Calculated properties

Formula & Theory & Remark & Result \\
\hline
asymmetric 51.7° grain boundary (6 -8 5)/(2 0 -1) (Σ25) in fcc Cu & GGA-PBEsol & not checked against measurements & grain-boundary energy γ$_{GB}$ 0.95 J m-2 \\
CsCl-type IrAl with a Σ3 (110)/(114)[1-10] asymmetric tilt grain boundary & RPBE & not checked against measurements & grain-boundary energy, γ$_{GB}$ 1.092 J m-2 \\
asymmetric 52.2° grain boundary (5 -11 3)/(-5 -9 7) (Σ31) in CsCl-type RhAl & RPBE & not checked against measurements; may depend on the cell's size & grain-boundary energy γ$_{GB}$ 1.44 J m-2 \\
Σ5 (310)[001] symmetric tilt grain boundary in CsCl-type RuAl & RPBE & not checked against measurements & grain-boundary energy, γ$_{GB}$ 1.311 J m-2 \\